DFT results

* La$_{2}$Ru$_{3}$Pt$_{3}$B$_{4}$ (P6/mmm), (10-10) biaxial strain, ε = -2%: PET-OMat-S (machine-learned potential) volume 13.9 Å3/atom
* BaCo$_{8}$P$_{4}$ (I4/m): DFT-PBE volume 13.3 Å3/atom
* In$_{2}$GaAs$_{3}$ (I-4m2): SCAN volume 26.3 Å3/atom
* NbW$_{2}$HfSe$_{8}$ (Pmm2): MS2 density of states within about 0.4 eV of the Fermi energy 0.493 states/eV per atom
* CaC2-III (C2/m): PET-MAD-S 1.6 (machine-learned potential) energy relative to the R-3m phase -46.40 meV/atom
* MnSe (P6$_{3}$/mmc), (11-20)-plane biaxial strain: +3.6%, cell clamped out of plane: DFT-PBE (remark: not the ground state) density of states within about 0.2 eV of the Fermi energy 0.607 states/eV per atom, ⟨v$_{F}$⟩ 4.138 10⁵ m/s, spin polarisation near the Fermi level 9.65 %, largest single-site spin moment (m$_{max}$) 3.883 Bohr magnetons
* NbW$_{2}$C$_{2}$N (P3m1), (0001) biaxial strain, ε = +1%: WC density of states within about 0.2 eV of the Fermi energy 0.224 states/eV per atom
* Ti$_{3}$SiO$_{8}$ (P2/m): GW (G0W0 from PBE) theoretical VBM–CBM gap 3.17 eV